First-principles data

crystal	case	theory	remark	result
neutral P atom interacting with a neutral Fe atom in vacuum	lowest electronic state found, head-on collision, by centre-of-mass energy	scalar-relativistic MP2	not checked against measurements	classical turning point at 1 eV 1.601 Å; classical turning point at 3 eV 1.534 Å; classical turning point at 100 eV 0.882 Å; classical turning point at 300 eV 0.680 Å; classical turning point at 1000 eV 0.4598 Å; classical turning point at 3000 eV 0.3047 Å
an isolated pair of neutral Ne and Hf atoms	lowest electronic state found, head-on collision, by centre-of-mass energy	scalar-relativistic PBE0	not checked against measurements; lacks spin-orbit coupling, which matters here	classical turning point at 1 eV 2.090 Å; classical turning point at 3 eV 1.764 Å; classical turning point at 10 eV 1.466 Å; classical turning point at 30 eV 1.213 Å; classical turning point at 100 eV 0.937 Å; classical turning point at 300 eV 0.713 Å
neutral V atom interacting with a neutral Rb atom in vacuum	lowest electronic state found, head-on collision, by centre-of-mass energy	scalar-relativistic LDA	not checked against measurements	classical turning point at 1 eV 2.019 Å; classical turning point at 3 eV 1.829 Å; classical turning point at 10 eV 1.582 Å; classical turning point at 30 eV 1.331 Å; classical turning point at 100 eV 1.049 Å; classical turning point at 300 eV 0.807 Å
neutral P atom interacting with a neutral Co atom in vacuum	lowest electronic state found, head-on collision, by centre-of-mass energy	scalar-relativistic r²SCAN	not checked against measurements; r2SCAN's free Co atom has a configuration that isn't the lowest in CCSD(T)	classical turning point at 1 eV 1.553 Å; classical turning point at 3 eV 1.475 Å; classical turning point at 10 eV 1.316 Å; classical turning point at 30 eV 1.113 Å; classical turning point at 100 eV 0.876 Å
neutral Si atom interacting with a neutral Pb atom in vacuum	lowest electronic state found, head-on collision, by centre-of-mass energy	scalar-relativistic r²SCAN	not checked against measurements; lacks spin-orbit coupling, which matters here	classical turning point at 1 eV 1.890 Å; classical turning point at 3 eV 1.787 Å; classical turning point at 10 eV 1.591 Å; classical turning point at 30 eV 1.353 Å; classical turning point at 100 eV 1.072 Å
neutral Na atom interacting with a neutral La atom in vacuum	lowest electronic state found, head-on collision, by centre-of-mass energy	scalar-relativistic r²SCAN	not checked against measurements; r2SCAN's free La atom has a configuration that isn't the lowest in CCSD(T)	classical turning point at 1 eV 2.320 Å; classical turning point at 3 eV 2.040 Å; classical turning point at 10 eV 1.701 Å; classical turning point at 30 eV 1.371 Å; classical turning point at 100 eV 1.009 Å
neutral H atom interacting with a neutral Zr atom in vacuum	lowest electronic state found, head-on collision, by centre-of-mass energy	scalar-relativistic CCSD(T)	not checked against measurements	classical turning point at 1 eV 1.247 Å; classical turning point at 3 eV 1.152 Å; classical turning point at 10 eV 0.965 Å; classical turning point at 30 eV 0.749 Å; classical turning point at 100 eV 0.520 Å; classical turning point at 300 eV 0.3304 Å
an isolated pair of neutral Ar and Sc atoms	lowest electronic state found, head-on collision, by centre-of-mass energy	scalar-relativistic PBE0	not checked against measurements	classical turning point at 1000 eV 0.4709 Å; classical turning point at 3000 eV 0.3067 Å
neutral B atom interacting with a neutral Au atom in vacuum	lowest electronic state found, head-on collision, by centre-of-mass energy	scalar-relativistic ωB97M-V	not checked against measurements	classical turning point at 1000 eV 0.427 Å; classical turning point at 3000 eV 0.2794 Å
neutral He atom interacting with a neutral Li atom in vacuum	lowest electronic state found, head-on collision, by centre-of-mass energy	scalar-relativistic r²SCAN	not checked against measurements	classical turning point at 1000 eV 0.0641 Å
neutral Se atom interacting with a neutral In atom in vacuum	lowest electronic state found, head-on collision, by centre-of-mass energy	scalar-relativistic ωB97M-V	not checked against measurements	classical turning point at 1 eV 1.867 Å; classical turning point at 3 eV 1.789 Å; classical turning point at 10 eV 1.625 Å; classical turning point at 30 eV 1.406 Å; classical turning point at 100 eV 1.136 Å; classical turning point at 300 eV 0.903 Å
neutral H atom interacting with a neutral Mn atom in vacuum	lowest electronic state found, head-on collision, by centre-of-mass energy	scalar-relativistic r²SCAN	not checked against measurements	classical turning point at 1000 eV 0.1502 Å; classical turning point at 3000 eV 0.0733 Å
an isolated pair of neutral Cr and Ir atoms	lowest electronic state found, head-on collision, by centre-of-mass energy	scalar-relativistic PBE0	not checked against measurements	classical turning point at 300 eV 0.850 Å; classical turning point at 1000 eV 0.640 Å; classical turning point at 3000 eV 0.4608 Å
an isolated pair of neutral H and Te atoms	lowest electronic state found, head-on collision, by centre-of-mass energy	scalar-relativistic ωB97M-V	not checked against measurements	classical turning point at 1000 eV 0.2062 Å; classical turning point at 3000 eV 0.1101 Å
neutral B atom interacting with a neutral N atom in vacuum	lowest electronic state found, head-on collision, by centre-of-mass energy	scalar-relativistic LDA	not checked against measurements	classical turning point at 1000 eV 0.1884 Å; classical turning point at 3000 eV 0.0969 Å
neutral Be atom interacting with a neutral Os atom in vacuum	lowest electronic state found, head-on collision, by centre-of-mass energy	scalar-relativistic ωB97M-V	not checked against measurements; lacks spin-orbit coupling, which matters here	classical turning point at 1 eV 1.535 Å; classical turning point at 3 eV 1.439 Å; classical turning point at 10 eV 1.260 Å; classical turning point at 30 eV 1.034 Å; classical turning point at 100 eV 0.789 Å
neutral Ar atom interacting with a neutral Re atom in vacuum	lowest electronic state found, head-on collision, by centre-of-mass energy	scalar-relativistic PBE0	not checked against measurements	classical turning point at 300 eV 0.839 Å; classical turning point at 1000 eV 0.602 Å; classical turning point at 3000 eV 0.4258 Å
an isolated pair of neutral Br and Cd atoms	lowest electronic state found, head-on collision, by centre-of-mass energy	scalar-relativistic r²SCAN	not checked against measurements	classical turning point at 1 eV 1.947 Å; classical turning point at 3 eV 1.846 Å; classical turning point at 10 eV 1.653 Å; classical turning point at 30 eV 1.419 Å; classical turning point at 100 eV 1.141 Å; classical turning point at 300 eV 0.907 Å
neutral Ne atom interacting with a neutral Sn atom in vacuum	lowest electronic state found, head-on collision, by centre-of-mass energy	scalar-relativistic MP2	not checked against measurements	classical turning point at 1000 eV 0.4982 Å; classical turning point at 3000 eV 0.3284 Å
neutral Sb atom interacting with a neutral Au atom in vacuum	lowest electronic state found, head-on collision, by centre-of-mass energy	scalar-relativistic PBE0	not checked against measurements	classical turning point at 1 eV 1.999 Å; classical turning point at 3 eV 1.913 Å; classical turning point at 10 eV 1.745 Å; classical turning point at 30 eV 1.536 Å; classical turning point at 100 eV 1.274 Å; classical turning point at 300 eV 1.022 Å
neutral F atom interacting with a neutral Mn atom in vacuum	lowest electronic state found, head-on collision, by centre-of-mass energy	scalar-relativistic r²SCAN	not checked against measurements	classical turning point at 1000 eV 0.3898 Å; classical turning point at 3000 eV 0.2424 Å
neutral Zr atom interacting with a neutral Ba atom in vacuum	lowest electronic state found, head-on collision, by centre-of-mass energy	scalar-relativistic MP2	not checked against measurements	classical turning point at 1 eV 2.186 Å; classical turning point at 3 eV 2.048 Å; classical turning point at 10 eV 1.830 Å; classical turning point at 30 eV 1.571 Å; classical turning point at 100 eV 1.265 Å; classical turning point at 300 eV 0.979 Å
an isolated pair of neutral Kr and Sr atoms	lowest electronic state found, head-on collision, by centre-of-mass energy	scalar-relativistic MP2	not checked against measurements	classical turning point at 1 eV 2.643 Å; classical turning point at 3 eV 2.274 Å; classical turning point at 10 eV 1.900 Å; classical turning point at 30 eV 1.559 Å; classical turning point at 300 eV 0.891 Å; classical turning point at 1000 eV 0.629 Å
neutral Fe atom interacting with a neutral Ag atom in vacuum	lowest electronic state found, head-on collision, by centre-of-mass energy	scalar-relativistic LDA	not checked against measurements	classical turning point at 1000 eV 0.604 Å; classical turning point at 3000 eV 0.4292 Å
neutral Ne atom interacting with a neutral Sr atom in vacuum	lowest electronic state found, head-on collision, by centre-of-mass energy	scalar-relativistic ωB97M-V	not checked against measurements	classical turning point at 1000 eV 0.4612 Å; classical turning point at 3000 eV 0.301 Å
neutral O atom interacting with a neutral Si atom in vacuum	lowest electronic state found, head-on collision, by centre-of-mass energy	scalar-relativistic r²SCAN	not checked against measurements	classical turning point at 1000 eV 0.3178 Å; classical turning point at 3000 eV 0.1874 Å
neutral Rb atom interacting with a neutral Pd atom in vacuum	lowest electronic state found, head-on collision, by centre-of-mass energy	scalar-relativistic PBE0	not checked against measurements	classical turning point at 1000 eV 0.665 Å; classical turning point at 3000 eV 0.4714 Å
neutral Nb atom interacting with a neutral Tl atom in vacuum	lowest electronic state found, head-on collision, by centre-of-mass energy	scalar-relativistic LDA	not checked against measurements; lacks spin-orbit coupling, which matters here	classical turning point at 1 eV 2.094 Å; classical turning point at 3 eV 1.992 Å; classical turning point at 10 eV 1.781 Å; classical turning point at 30 eV 1.533 Å; classical turning point at 100 eV 1.239 Å
neutral As atom interacting with a neutral W atom in vacuum	lowest electronic state found, head-on collision, by centre-of-mass energy	scalar-relativistic ωB97M-V	not checked against measurements; lacks spin-orbit coupling, which matters here	classical turning point at 1 eV 1.804 Å; classical turning point at 3 eV 1.738 Å; classical turning point at 10 eV 1.600 Å; classical turning point at 30 eV 1.403 Å; classical turning point at 100 eV 1.138 Å
neutral Te atom interacting with a neutral Ta atom in vacuum	lowest electronic state found, head-on collision, by centre-of-mass energy	scalar-relativistic PBE0	not checked against measurements; lacks spin-orbit coupling, which matters here	classical turning point at 1 eV 1.964 Å; classical turning point at 3 eV 1.900 Å; classical turning point at 10 eV 1.756 Å; classical turning point at 30 eV 1.545 Å; classical turning point at 100 eV 1.257 Å
neutral Si atom interacting with a neutral Tl atom in vacuum	lowest electronic state found, head-on collision, by centre-of-mass energy	scalar-relativistic MP2	not checked against measurements	classical turning point at 300 eV 0.833 Å; classical turning point at 1000 eV 0.587 Å
neutral Rh atom interacting with a neutral Hf atom in vacuum	lowest electronic state found, head-on collision, by centre-of-mass energy	scalar-relativistic PBE0	not checked against measurements; lacks spin-orbit coupling, which matters here	classical turning point at 1 eV 1.669 Å; classical turning point at 3 eV 1.625 Å; classical turning point at 10 eV 1.519 Å; classical turning point at 30 eV 1.364 Å; classical turning point at 100 eV 1.147 Å